Calculated properties

crystal  space group  system  functional  remark  result
orthorhombic PdPtGe2  No. 26  SL with (m, n) = (1, 1)  PBE  -  density 11.10 g/cm³; mean distance to the nearest neighbour 2.511 Å; lattice constant a 3.684 Å; lattice constant b 6.245 Å; lattice constant c 5.812 Å; mean distance from Pd to its 10 nearest neighbours 2.766 Å
alpha-ThSi2-type LaSi2  I41/amd  -  PBE  -  density of states within about 0.4 eV of the Fermi level 0.488 states/eV per atom
InTe (indium monotelluride)  -  atomically thin sheet  r2SCAN+rVV10  doubtful: it includes the strain energy of another functional's geometry  energy of formation -0.38 eV/atom
trigonal ZrSnS2Te2  No. 156  -  PBE+D3(BJ)  -  density 5.636 g/cm³; mean distance to the nearest neighbour 2.701 Å; lattice constant a 3.808 Å; lattice constant c 12.42 Å; mean distance from Te to its 3 nearest neighbours 2.912 Å
Bi2S3 (bismuth(III) sulfide)  -  atomically thin sheet, 2L, θ = 180°, S atop Bi  HSE06@PBE  -  calculated smallest direct gap 1.428 eV
hexagonal ordered Hf0.5Zr0.5  No. 187  SL with (m, n) = (1, 1)  PBEsol  -  density of states within about 0.4 eV of the Fermi level 1.020 states/eV per atom
NbSSe  -  atomically thin sheet  MACE-MPA-0 (machine-learned potential)  doubtful: it includes the strain energy of another functional's geometry  energy of formation -0.94 eV/atom
hexagonal NbMoSe2S2  No. 187  SL with (m, n) = (2, 2)  PBE+D3(BJ)  -  density 5.959 g/cm³; mean distance to the nearest neighbour 2.496 Å; lattice constant a 3.290 Å; lattice constant c 12.21 Å; mean distance from S to its 3 nearest neighbours 2.463 Å; mean distance from Se to its 3 nearest neighbours 2.528 Å
WS2  -  sheet, two layers, parallel, S over S  rev-vdW-DF2  -  ionization energy 5.75 eV
monoclinic ordered ZnSe0.5Te0.25S0.25  No. 6  SL with (m, n) = (2, 2)  PBEsol  -  hole mass (harmonic mean over directions) 0.275 m_e
LiB  P63/mmc  -  PBE  -  density of states within about 0.4 eV of the Fermi level 0.131 states/eV per atom
GeC (germanium carbide)  -  atomically thin sheet, 2L, θ = 180°, C atop Ge  HSE06  -  calculated band gap 2.64 eV
tetragonal ordered NaAgTe0.5Se0.5  No. 99  SL with (m, n) = (1, 1)  MS2  -  hole mass (harmonic mean over directions) 0.208 m_e
Mo2TeSSe2  R3m  1 + 1 superlattice  HSEsol  -  calculated band gap 0.76 eV
PtSe2 (platinum diselenide)  -  atomically thin sheet, bilayer, parallel stacking, Se above subsurface Se  HSE06  -  calculated band gap 0.58 eV
trigonal ordered AgGa0.5Al0.5O2  No. 164  -  HSE06@PBE  -  calculated band gap 2.20 eV